Simulation summary

[r2SCAN] A-type Y2O3 (P-3m1, #164), point defect Ba_Y, 1/18 substitution: substitution energy = 5.67 eV
[PBEsol] tetragonal Ta2Co2Al (P4/mbm, #127), point defect Ge_Al, 1/6 substitution: substitution energy = 0.38 eV
[PBEsol] CdZnTe2 (P1), Cu substituting for Zn (site 1 of 3), 1 in 6: substitution energy = 1.12 eV
[mBEEF] monoclinic K2NaInBr4 (P2/m, #10), point defect Pb_In, 1/4 substitution (remark: doubtful: it includes the strain energy of another functional's geometry): substitution energy = 1.22 eV
[r2SCAN] monoclinic CaGa4O7 (C2/c, #15), point defect Ta_Ca, 1/4 substitution: substitution energy = 6.22 eV
[PBEsol] ilmenite-type ZnTiO3 (R-3, #148), point defect Rh_Ti, 1/8 substitution (remark: doubtful: two programs disagree under PBEsol): substitution energy = 7.71 eV
[r2SCAN+rVV10+SOC] tetragonal MgIrZn2 (I4/mmm, #139), point defect Ru_Ir, 1/9 substitution (remark: doubtful: it includes the strain energy of another functional's geometry): substitution energy = 0.81 eV
[WC] Ag5Sn2 (P-1), Zn substituting for Ag (next to 8 Ag and 4 Sn), 1 in 20 (remark: doubtful: it includes the strain energy of another functional's geometry): substitution energy = 0.12 eV
[r2SCAN+rVV10] V3Cr4 (R-3), Mn substituting for Cr (next to 8 Cr), 1 in 16: substitution energy = -0.17 eV
[r2SCAN+rVV10] monoclinic BiAt (C2/m, #12), point defect Pb_Bi (5-fold site), 1/12 substitution (remark: doubtful: it includes the strain energy of another functional's geometry): substitution energy = -0.11 eV
[r2SCAN] MgHg6Te7 (Cm), As substituting for Te (site 7 of 7), 1 in 21: substitution energy = 1.02 eV
[PBEsol] KCu2NbSe4 (Pm), Ni substituting for Cu (site 2 of 2), 1 in 8: substitution energy = 0.36 eV
[r2SCAN+rVV10] In6Al2P7Sb (R3m), Pb substituting for In (site 2 of 6), 1 in 18 (remark: doubtful: it includes the strain energy of another functional's geometry): substitution energy = 1.79 eV
[PBEsol] D019 WIr3, point defect Lu_W, 1/6 substitution: substitution energy = -0.97 eV
[PET-OMat-S (machine-learned potential)] tetragonal NbPt6In (P4/mmm, #123), point defect Ti_Nb, 1/4 substitution: substitution energy = -0.96 eV
[HSE06+D3(BJ)] monoclinic TiSn3S4Se4 (Pm, #6), point defect Sb_Sn (site 3 of 3), 1/6 substitution: substitution energy = 0.99 eV
[PBEsol] tetragonal Rh3Zn (I4/mmm, #139), point defect Hg_Zn, 1/8 substitution: substitution energy = 1.36 eV
[HSE06] NbAgGa2 (P4/mmm), Al substituting for Ga, 1 in 16: substitution energy = -0.13 eV
[LDA] chalcopyrite AgAlS2 (I-42d), Ir substituting for Al, 1 in 8 (remark: doubtful: it includes the strain energy of another functional's geometry): substitution energy = 4.64 eV
[r2SCAN+rVV10] rhombohedral PtTe (R-3m, #166), point defect Mo_Pt, 1/14 substitution: substitution energy = 1.45 eV
[r2SCAN+SOC] BaCu6SeTe6 (P2), Sb substituting for Te (site 2 of 4), 1 in 12 (remark: doubtful: it includes the strain energy of another functional's geometry): substitution energy = 0.80 eV
[HSE06] TiAu2Al (Fm-3m), Ag substituting for Au, 1 in 16: substitution energy = 0.65 eV
[HSE06] monoclinic KHO (P2_1/c, #14), point defect Na_K, 1/24 substitution (remark: doubtful: the cells may differ in a second way, such as a distortion that only some of them made, so their differences needn't come from the stated change): substitution energy = 0.24 eV
[MS1] trigonal Cu2HfAs2 (P-3m1, #164), point defect S_As, 1/18 substitution (remark: doubtful: it includes the strain energy of another functional's geometry): substitution energy = 0.14 eV
[PBEsol] tetragonal LaTi2O6 (I-42m, #121), point defect Sr_La, 1/4 substitution: substitution energy = 3.18 eV
[r2SCAN] inverse Heusler Fe2CoGe, point defect Al_Co, 1/8 substitution (remark: doubtful: it includes the strain energy of another functional's geometry): substitution energy = 0.58 eV
[PET-OMat-S (machine-learned potential)] Mg6Ga5N (R-3c), Al substituting for Ga (10-fold site), 1 in 10: substitution energy = 0.29 eV
[r2SCAN] monoclinic ordered InAs0.625Sb0.375 (Pm, #6), point defect Cd_In (site 8 of 8), 1/16 substitution: substitution energy = 0.74 eV
[optB88-vdW] monoclinic CuAuF5 (C2/c, #15), point defect Cr_Cu, 1/4 substitution (remark: doubtful: it includes the strain energy of another functional's geometry): substitution energy = -5.00 eV
[HSE06] WC-type NbN (P-6m2, #187), point defect Sc_Nb, 1/18 substitution: substitution energy = 0.49 eV
[N12] tetragonal Sr2CaCu2 (P4/mbm, #127), point defect Y_Ca, 1/6 substitution: substitution energy = 0.30 eV
[r2SCAN+SOC] Ti4AuIn3 (P4/mmm), Al substituting for In (site 2 of 2), 1 in 12 (remark: doubtful: it includes the strain energy of another functional's geometry): substitution energy = -0.24 eV